Task: estimate the ωB97M-V/SMD//B3LYP-D4 result for the aqueous cleavage of the Si-N bond of Si(CH3)(NH2)2-NHSiH3 (a cluster model of SiCN) by acid hydrolysis with H3O⁺ (3 further explicit waters, etchant at 1 mol/L, associative path) (remark: this method missed its lab check; probably overstates the barrier, as another protonated group would leave first; ωB97M-V's Si-N barriers are far below those from measured etch rates).
Answer: gas-phase electronic part of the Gibbs energy barrier at 25 °C 73.7 kJ/mol, continuum solvation part of the Gibbs energy barrier at 25 °C 2.4 kJ/mol, zero-point part of the Gibbs energy barrier at 25 °C -9.9 kJ/mol, thermal enthalpy part of the Gibbs energy barrier at 25 °C -5.9 kJ/mol and entropic (-TΔS) part of the Gibbs energy barrier at 25 °C 12.5 kJ/mol

Task: estimate the RPBE//r2SCAN+rVV10 result for the etch step *Ti + *NH2 + HCl(g) → *Ti-Cl + NH3(g) (HCl turning NH2 into NH3; once the site has reacted with 2 HCl) on bare TiN(100) (1.16 nm² cell) (remark: not checked against measurements).
Answer: reaction energy (from the separated reactants to the separated products) -1.11 eV and reaction energy (from the separated reactants to the separated products, at the best site found) -1.41 eV

Q: What does ωB97M-V//r2SCAN+rVV10 give for SiMe3F adsorbed on bare anatase TiO2(101) (undissociated, 0.86 molecules/nm²) (remark: not checked against measurements; at best metastable, as a reacted form is lower in r2SCAN+rVV10)?
A: The adsorption energy (negative if bound) is -0.96 eV.

Q: What does RPBE//rev-vdW-DF2 give for NH-precovered Mo(110) (4.6 NH per nm²) with adsorbed Mo(CO)₆ (supercell area of 1.75 nm²) (remark: the same calculation in rev-vdW-DF2 missed its lab check on clean surfaces)?
A: The adsorption energy (negative if bound) is -1.77 eV and the change in adsorption energy from the clean surface (positive if weaker) is 0.29 eV.

Task: estimate the ωB97X-D3(BJ) result for gaseous tfac (name: the neutral radical of the trifluoroacetylacetonato ligand).
Answer: Hirshfeld charge on the CH3 group 0.07 e, least positive Hirshfeld charge on one C atom that bears no H 0.11 e, most positive Hirshfeld charge on one C atom that bears no H 0.23 e, least positive Hirshfeld charge on one O atom -0.23 e, most positive Hirshfeld charge on one O atom -0.19 e and Hirshfeld charge on the CH group 0.10 e

Q: What does scalar-relativistic PBE0 give for a pair of neutral H and Ag atoms in vacuum (head-on impact, CM-frame energies, lowest electronic state obtained) (remark: not checked against measurements)?
A: The distance of closest approach (at 1 eV) is 1.127 Å, the distance of closest approach (at 3 eV) is 1.045 Å, the distance of closest approach (at 10 eV) is 0.888 Å, the distance of closest approach (at 30 eV) is 0.706 Å, the distance of closest approach (at 100 eV) is 0.509 Å and the distance of closest approach (at 300 eV) is 0.3466 Å.

Q: What does HSE06 (relaxed in HSE06) give for the F_O defect in a-In-Ga-O (In/Ga = 1/1) (mean over sites, Fermi level at the conduction band minimum, against ½F₂ and ½O₂) (remark: a learned potential made the glass; not checked against measurements; some sites trap no further electrons)?
A: The formation energy (charge +1) is -0.64 eV.

Task: estimate the transition-state theory on CCSD(T)//PBE0-D3(BJ) result for the gas-phase reaction BCl2(NHEt) → BCl2(NH2) + C2H4 (remark: not checked against measurements).
Answer: log10 of the high-pressure rate constant in s⁻¹ (200 °C) -25.3, log10 of the high-pressure rate constant in s⁻¹ (300 °C) -18.5 and log10 of the high-pressure rate constant in s⁻¹ (400 °C) -13.6

Q: What does HSE06 ΔSCF on r2SCAN geometries give for gold in an interstitial position (Auᵢ) in α-quartz SiO₂ (charge +1, atom: Si with 4 O at 1.59 to 1.69 Å, 2.9 Å from the defect) (remark: such values missed their lab check; the frozen core may make Si's shifts 10 to 20% too large)?
A: The core-level Si 2p binding-energy shift (relative to the perfect crystal) is 1.30 eV.

Task: estimate the ωB97M-V//ωB97X-D3(BJ) result for the gas-phase dissociation GeH3(NMe2)⁺ → GeH2(NMe2) + H⁺ (remark: not checked against measurements).
Answer: dissociation energy at 0 K 9.07 eV

Q: What does ωB97M-V/SMD//B3LYP-D4 give for the second transition state in the aqueous cleavage of the Si-O bond of Si(OH)3-OAs(OH)2 (a cluster model of arsenic-doped oxide) by HF with H3O⁺ (3 further explicit waters, etchant at 1 mol/L, its parts already together, associative path; at this point: 2 H transfers)?
A: The Si-O Wiberg bond order (bond to the leaving group) is 0.65, the intrinsic atomic orbital charge on the central Si is 1.89 e and the intrinsic atomic orbital charge on the leaving O is -0.94 e.

Task: estimate the PBEsol ΔSCF on r2SCAN+rVV10 geometries result for an O atom (bonded to H and C) of intact adsorbed hexafluoroacetylacetone (enol) on Si₀.₅Ge₀.₅(100)-p(2×2) (clean, asymmetric-dimer model) (surface coverage 0.82 nm⁻²) (remark: not checked against measurements; one random arrangement of the alloy).
Answer: core-level O 1s binding-energy shift (relative to O bonded to H and C in gaseous Hhfac) -2.64 eV